Crystal, Space group, System, Method, Remark, Result
MoCrO4, Cmmm, "(100) surface, 6.5 Å film", PBE, not the ground state, net moment 0.4 μB per atom
CeRu2Si2, No. 139, "Ni_Si, 25% Ni-doped", PBEsol, -, lattice constant a 4.143 Å; lattice constant c 9.442 Å; mean distance from the doped site to its 5 nearest neighbours 2.410 Å; change in volume per atom -2.184 %
ordered Sc0.8In0.2N, No. 71, -, PBEsol, -, transverse speed of sound in a polycrystal 5.185 km/s; elastic Debye temperature 757.1 K
CoNi3Si8, No. 47, "neutral C_i, supercell of 24 atoms", PBEsol, -, density of states within about 0.4 eV of the Fermi level 0.233 states/eV per atom
ZrSSe, No. 164, "sheet, 2L", rev-vdW-DF2, -, electron affinity 5.4 eV
WCrSi4, No. 12, "(100) face, 15.3-Å-thick slab", PBE, doubtful, density of states within about 0.2 eV of the Fermi level 0.406 states/eV per atom
Sn4Ge2HfSiO16, No. 69, "neutral Va_Sn (site 2 of 2), supercell of 24 atoms", PBE, -, mean outward shift of the defect site's first shell of neighbours 0.058 Å; largest shift of a host atom 0.078 Å
SiGeO4, Pnc2, "Ga substituting for Ge, 1 in 4", r2SCAN+rVV10, doubtful: it includes the strain energy of another functional's geometry, substitution energy 1.3 eV